Calculated properties

- (110) face of bare molybdenum, ordered monolayer of the thiol C12H23F3S (R-SH → RS* + ½ H2, R = 12,12,12-trifluorododecyl): rev-vdW-DF2 (remark: not checked against measurements; a small difference, which magnifies errors) reaction energy per added molecule (on going from 3.58 to 4.09 per nm², negative if favourable) -3.4 eV, reaction energy per added molecule (on going from 4.09 to 4.77 per nm², negative if favourable) -2.8 eV
- amorphous SiO$_{2}$ with 4.1 OH/nm², inhibitor layer of (dimethylamino)dimethyl(octyl)silane (bound by SiMe2(nOct)(NMe2) + H* → SiC10H23* + C2H7N), 1.45 nm² of surface per supercell: HSE06-D3(BJ)//r2SCAN+rVV10 (remark: r2SCAN+rVV10 missed its lab check on layers' densities and losses; one patch of a glass that a learned potential made; the slab has a lower form) reaction energy per added molecule (from 0 to 0.7 per nm²) -1.64 eV, reaction energy per added molecule (from 0.7 to 1.4 per nm²) -1.42 eV, reaction energy per added molecule (from 1.4 to 2.1 per nm²) -1.04 eV, reaction energy per added molecule (from 2.1 to 2.8 per nm²) -1.21 eV, reaction energy per added molecule (from 2.8 to 3.4 per nm²) -0.47 eV
- (110) face of bare tungsten, ordered monolayer of the phosphonic acid C8H19O3P (R-PO(OH)2 → RPO3* + H2, R = octyl): optB88-vdW on rev-vdW-DF2 geometries (remark: not checked against measurements; a small difference, which magnifies errors) reaction energy per added molecule (on going from 3.54 to 4.04 per nm², negative if favourable) -4.6 eV, reaction energy per added molecule (on going from 4.04 to 4.72 per nm², negative if favourable) -4.9 eV
- (100) face of bare copper, ordered monolayer of the carboxylic acid C5H10O2 (R-COOH → RCOO* + ½ H2, R = butyl): r2SCAN+rVV10 on rev-vdW-DF2 geometries (remark: not checked against measurements; a small difference, which magnifies errors) reaction energy per added molecule (on going from 3.94 to 4.51 per nm², negative if favourable) -1.3 eV, reaction energy per added molecule (on going from 4.51 to 5.26 per nm², negative if favourable) -1.6 eV